First-principles data

LDA gives Hf2ZrAlC4 (Pmmm) an electronic density of states near the Fermi level (within about 0.2 eV) of 0.386 states/eV per atom. r2SCAN gives LaAgOSe (P4/nmm) (-1% [001] uniaxial strain) a mean lateral strain ε_lat of 0.257 %.